formula & space group & case & theory & electronic dielectric constant supplied to AMSET \\
\hline
AgZnGaS$_{3}$ & C222 & temperature: 300, bands: hse06, carriers: holes, doping: 19 & perturbation theory (r2SCAN) & 6.1 \\
Al$_{2}$BiAs & I$\bar{4}$2d & - & perturbation theory (r2SCAN) & 11.1 \\
Cu$_{2}$BeSiTe$_{4}$ & I$\bar{4}$2m & - & perturbation theory (r2SCAN) & 10.7 \\
GeSi$_{2}$Se$_{6}$ & C2/c & - & perturbation theory (r2SCAN) & 6.7 \\
PbLa$_{2}$S$_{4}$ & I$\bar{4}$2d & - & perturbation theory (r2SCAN) & 8.3 \\
AgZn2BO4 & I-42m & - & perturbation theory (r2SCAN) & 4.3 \\
CsK(ClO$_{4}$)$_{2}$ & R$\bar{3}$m & - & perturbation theory (r2SCAN) & 2.2 \\
BaZn2Si2O7 & Cmcm & - & perturbation theory (r2SCAN) & 2.9 \\